First-principles data

Q: What does r²SCAN give for AlHf3Ir2NiZn2 (space group No. 38)?
A: The g(E_F) is 0.53 per eV per atom.

Q: What does r²SCAN give for Au5Sn (space group No. 155)?
A: The g(E_F) is 0.28 per eV per atom.

Q: What does r²SCAN+U give for Cs3I9NaPu2 (space group No. 12)?
A: The g(E_F) is 0.56 per eV per atom.

Q: What does r²SCAN give for Ni6Sc5Y (space group No. 65)?
A: The g(E_F) is 0.65 per eV per atom.

Q: What does r²SCAN+rVV10 give for GeLa4SeTe2 (space group No. 10)?
A: The g(E_F) is 0.44 per eV per atom.

Q: What does r²SCAN give for In2OY6 (space group No. 225)?
A: The g(E_F) is 0.69 per eV per atom.

Q: What does r²SCAN give for Y4MgGe4 (space group Pnma)?
A: The g(E_F) is 0.47 per eV per atom.

Task: estimate the r²SCAN result for Cu3P2Y (space group No. 12).
Answer: g(E_F) 0.12 per eV per atom

Q: What does r²SCAN give for Ge3HfPt3Sc2 (space group No. 38)?
A: The g(E_F) is 0.59 per eV per atom.

Q: What does r²SCAN give for perovskite-type BRh3Sm?
A: The g(E_F) is 0.57 per eV per atom.

Task: estimate the r²SCAN result for Pd6SbV (space group No. 123).
Answer: g(E_F) 0.57 per eV per atom

Q: What does r²SCAN give for Mg2PdGa3 (space group P63/mmc)?
A: The g(E_F) is 0.23 per eV per atom.

Q: What does r²SCAN give for Ca4GeInN2 (space group No. 38)?
A: The g(E_F) is 0.21 per eV per atom.

Q: What does r²SCAN give for La6Ag3Al (space group P21/m)?
A: The g(E_F) is 0.93 per eV per atom.

Task: estimate the r²SCAN result for Ba2CFe4P3 (space group No. 38).
Answer: g(E_F) 0.33 per eV per atom

Q: What does r²SCAN give for CoSc3Si2 (space group No. 62)?
A: The g(E_F) is 0.48 per eV per atom.